formula	symmetry	theory	result
Ag2InF5	Pnma, no. 62	r2SCAN	b-axis hole mass mh,b 3.2 mₑ; a-axis hole effective mass 29 mₑ
ZnC2S2O6F6	R-3	r2SCAN+rVV10	in-plane (ab) hole effective mass 2.0 mₑ
Ra2MgP2	Cmc21	r2SCAN+rVV10	a-axis hole effective mass 0.36 mₑ; effective mass of holes in the c direction 1.6 mₑ; b-axis hole mass mh,b 1.7 mₑ
YAgMo2O8	C2/m	r2SCAN	effective mass of holes at 14° to the bc-plane normal 1.0 mₑ; effective mass of holes at 14° to the c-axis 5.5 mₑ
Ni3Ti2Te3O16	Cm	r2SCAN+U	b-axis hole mass mh,b 1.2 mₑ
Cs3KW2S8	P-3m1, no. 164	r2SCAN+rVV10	in-plane (ab) hole effective mass 2.2 mₑ; effective mass of holes in the c direction 4.9 mₑ
LiVTeO6	P-31c, no. 163	r2SCAN	in-plane (ab) hole effective mass 4.2 mₑ; effective mass of holes in the c direction 2.8 mₑ
YAc(CN2)3	R3	r2SCAN	in-plane (ab) hole effective mass 5.2 mₑ; effective mass of holes in the c direction 1.5 mₑ
Rb2SrNp2O7	I4/mmm, no. 139	r2SCAN	in-plane (ab) hole effective mass 2.0 mₑ
NaZn2GaSe4	I-42m, no. 121	r2SCAN+rVV10	in-plane (ab) hole effective mass 0.94 mₑ; effective mass of holes in the c direction 0.66 mₑ
C10H8O4N6	P-1, no. 2	r2SCAN+rVV10	hole mass mh at 4° off the b-axis 3.0 mₑ; mh at 4° to [100] 9.5 mₑ
PuNbO4	C2/c, no. 15	r2SCAN	effective mass of holes at 8° to the bc-plane normal 16 mₑ
C24H36CoN2O8	P1, no. 1	r2SCAN+rVV10	a-axis hole effective mass 49 mₑ
Li2RuO3 (lithium ruthenate)	C2/c, no. 15	r2SCAN	b-axis hole mass mh,b 0.67 mₑ; a-axis hole effective mass 1.1 mₑ; hole effective mass perpendicular to the ab plane 50 mₑ
C4H6N4O7	P-1	r2SCAN+rVV10	hole eff. mass (18° from [1−11]) 35 mₑ
K2AgNbS4	Fddd, no. 70	r2SCAN+rVV10	a-axis hole effective mass 0.93 mₑ; effective mass of holes in the c direction 1.1 mₑ; b-axis hole mass mh,b 4.3 mₑ
Rb2C2O4	P21/c	r2SCAN	hole eff. mass (3° from [10−1]) 13 mₑ; b-axis hole mass mh,b 21 mₑ; hole eff. mass (19° from [101]) 39 mₑ
anticotunnite cesium sulfide	-	r2SCAN+rVV10	b-axis hole mass mh,b 1.7 mₑ; effective mass of holes in the c direction 2.0 mₑ; a-axis hole effective mass 4.6 mₑ
RbTl2VBr6	R-3, no. 148	r2SCAN+U+rVV10	in-plane (ab) hole effective mass 3.6 mₑ; effective mass of holes in the c direction 13 mₑ
SrAl2TeO6	C2/c	r2SCAN	b-axis hole mass mh,b 3.5 mₑ; mh* (18° from c*) 5.9 mₑ; mh at 18° to [100] 13 mₑ
Rb2TiIBr5	I4mm	r2SCAN+rVV10	in-plane (ab) hole effective mass 1.7 mₑ; effective mass of holes in the c direction 0.64 mₑ
Ni2FeNbO6	R3, no. 146	r2SCAN+U	in-plane (ab) hole effective mass 4.3 mₑ; effective mass of holes in the c direction 41 mₑ
BiMgF5	P21/c, no. 14	r2SCAN	effective mass of holes in the c direction 3.0 mₑ; mh* (⊥ bc plane) 17 mₑ; b-axis hole mass mh,b 17 mₑ
C12H11NO3S2	P21	r2SCAN+rVV10	b-axis hole mass mh,b 40 mₑ